Computed values

Mo6SnS8 (R-3), neutral Sn-on-Mo antisite, 30-atom cell | GFN1-xTB (tight binding) (remark: doubtful: the average over energy may be far from the value at the Fermi level itself, and can even change the other way) | electronic DOS in a window of about ±0.4 eV centered on the Fermi energy: 0.477 states/eV per atom
T2-MgAl2C2 (P-3m1), neutral Mg-on-Al antisite, 30-atom cell, from the pure elements | DFT-PBE (remark: doubtful: it includes the strain energy of another functional's geometry) | defect formation energy: 2.07 eV
Cd3SSeTe (P3m1), Sb substituting for Te, 1 in 4 | DFT-PBEsol | substitution energy: 1.29 eV
ordered Sn0.5Ge0.5O2 (P-421m, tetragonal), (100)-oriented surface, d_slab = 6.9 Å | DFT-PBEsol | mean NN distance: 1.890 Å | extent of the slab's atomic coordinates along the surface normal: 6.698 Å | min. internuclear distance: 1.807 Å